Calculated properties

CaSrC2O6 (Pmc21) by r²SCAN+D4 → hole effective mass m_h* harmonically averaged over directions 3.969 mₑ